DFT results

| compound | system | theory | remark | result |
|---|---|---|---|---|
| Ru(0001) with one hcp-bound O atom per four top-layer Ru atoms (2×2 periodicity) | I atom (bonded to 3 Ru of the surface; one of 3 alike) of reacted TiI4 (split into ITi (on O and Ru) and 3 × I (on Ru)), surface coverage 0.99 nm⁻² | PBEsol ΔSCF on r2SCAN+rVV10 geometries | its lab check passed, but had no case like this; other products may be lower | binding energy Eb of the iodine 3d5/2 level with respect to the Fermi energy after calibration to one experimental line 619.79 eV |
| Ga on Al's site near the interface of amorphous Al2O3 on amorphous InGaZnO4 | 0.3 Å into the amorphous InGaZnO4 from interface 1, at a site bonded to 5 O | r2SCAN | one site in one model; shallow levels aren't counted | thermodynamically stable charge state for all Fermi levels in the gap of amorphous InGaZnO4 0.00 e |
| pseudomorphic Pd on Os(0001) | - | r2SCAN+rVV10 | - | misfit strain εm of the film, referenced to its own fcc (111) (tensile positive) -0.7 % |
| hydrogenated silicon nitride glass (SiN:H, H atomic fraction 20%) represented by Si44N62H26 | reaction Si-H + CH3OH → Si-OCH3 + H2 of one molecule with one Si-H bond, evaluated at one typical 1.47 Å bond, with the attacked Si centre forming one Si–H bond (1.47 Å) and three Si–N bonds (1.69, 1.70, 1.71 Å), and the displaced H linked to 1 Si | r2SCAN+rVV10 | the glass is a bond-switching model | calculated Eg(Γ) before the molecule arrives 3.54 eV; calculated zone-center band gap of the supercell with the intact molecule next to the reaction site 3.52 eV; calculated Eg (Γ point, TS) 3.56 eV; calculated HOMO–LUMO gap of the product cell at Γ 3.58 eV |
| Co_Ni substitutional defect at the (110) twin boundary of MnP-type NiSi | solute coverage of 2.94 nm⁻² | LAK + Landauer transport | the same calculation in r2SCAN missed its lab check on pure metals' clean boundaries; the solute hardly binds there; the solute's site lies off the boundary plane; may not be converged | increase in resistance-area product over the clean boundary -0.020 fΩ m²; specific resistance 1.17 fΩ m²; 1 − T̄ (T̄ = mean electron transmission probability) 41.2 %; G/A (Landauer) 0.3524 ×10¹⁵ S/m² |
| low-cristobalite SiO2(101) (single-silanol coverage: 4.9 nm⁻²) | band of the antisymmetric In-C stretch of CH3 bonded to In (one mode per cell) at the reacting site after the step O-H* + InMe3 → O-InMe2* + CH4, cell covering 1.6 square nanometres | rev-vdW-DF2 | the product may have lower forms | average length of the bonds undergoing the stretching vibration 2.149 angstrom |
| bare W(110) versus amorphous SiO2 with 4.1 OH per nm² | initial uptake of (cyclopentadienyl)trimethoxohafnium after the inhibitor acetylacetone (enol) (100 Pa; a full layer wherever it stays), precursor at 10 Pa | transition-state theory on r2SCAN+rVV10 (no better than guessing on published processes) | this method missed its lab check on sticking probabilities; first steps on ideal surfaces, not a film's selectivity; one patch of a glass that a learned potential made; the slab has a lower form; this approach missed its lab check on selectivity; uptake on W(110) is rough | lg of the substrate-to-substrate uptake rate ratio, W(110) divided by SiO2, T = 150 °C -17.8; lg of the substrate-to-substrate uptake rate ratio, W(110) divided by SiO2, T = 250 °C -16.6; lg of the substrate-to-substrate uptake rate ratio, W(110) divided by SiO2, T = 350 °C -15.2 |
| F on O's site in amorphous In-Ga-Zn oxide (In:Ga:Zn = 10:1:1) | mean over sites | r2SCAN | a learned potential made the glass; not checked against measurements; the sites that gave a value needn't be typical | ΔE for filling V_O with ½F2 (q = 0 → +1, EF = E_CBM, negative if favorable) -4.99 eV |